When gaseous GeClI3⁺ (doublet, cation of: chlorotriiodogermane) is calculated with ωB97X-D3(BJ), the Ge-Cl distance is 2.084 Å, the shortest Ge-I distance (center to ligand) is 2.408 Å, the longest Ge-I distance (center to ligand) is 2.515 Å, the smallest Cl-Ge-I angle is 111 degrees, the largest Cl-Ge-I angle is 117 degrees and the smallest I-Ge-I angle is 79 degrees. When Ru(CH3C(O)CHC(CH2)O)(acac)2 adsorbed on Ru(10-11) (acac: acetylacetonate) is calculated with RPBE//rev-vdW-DF2 (remark: the same calculation in rev-vdW-DF2 missed its lab check; close to its periodic image, so may depend on the cell's size), the formation energy (against Ru(s), CH4(g), H2O(g) and H2(g)) is 19.09 eV. We ran detailed balance with unit sticking on r²SCAN+rVV10//rev-vdW-DF2 on the NiI2 adsorbate on the Ni/Si-terminated NiSi(111) facet (remark: the same calculation in rev-vdW-DF2 missed its lab check on binding energies; some starts fell apart, so it may be short-lived) and found that its log10 of the desorption rate constant in s⁻¹ (200 °C) is -26.0, its log10 of the desorption rate constant in s⁻¹ (300 °C) is -18.5 and its log10 of the desorption rate constant in s⁻¹ (400 °C) is -13.3. When gaseous IrO2⁻ (singlet, anion of: iridium dioxide) is calculated with ωB97X-D3(BJ), the harmonic wavenumber (mode 1 of 4 in ascending order) is 95 cm-1, the harmonic wavenumber (mode 2 of 4 in ascending order) is 96 cm-1, the harmonic wavenumber (mode 3 of 4 in ascending order) is 990 cm-1 and the harmonic wavenumber (mode 4 of 4 in ascending order) is 1041 cm-1. We ran r²SCAN+rVV10 on rev-vdW-DF2 geometries on an ordered monolayer of the carboxylic acid C9H18O2 (R-COOH → RCOO* + ½ H2, R = octyl) on (0001) face of bare cobalt (molecular coverage 4.76 nm⁻², 1 per periodic cell) (remark: not checked against measurements; uncertain by about 0.2 μB) and found that its change in the ferromagnetic slab's spin moment on coating is 0.2 μB per molecule. We ran DFT (PBEsol) on Rh3Nb (space group P6_3/mmc, hexagonal) (remark: not checked against measurements) and found that its Fermi surface area summed over both spins is 33.4 Å⁻², its mean Fermi velocity is 5.39 ×10⁵ m/s and its density of states at the Fermi level is 0.592 states/(eV atom). We ran RPBE on a F interstitial in Nb (space group Im-3m, cubic) (remark: not checked against measurements) and found that its formation energy relative to that of F's most stable site is 0.00 eV. When K adatom on free-standing single-layer hexagonal BN with an SW defect (landing site for approach from below) is calculated with r²SCAN+rVV10 (remark: this method missed its lab check; the atom heals the defect), the height above the sheet's mid-plane is -3.26 Å.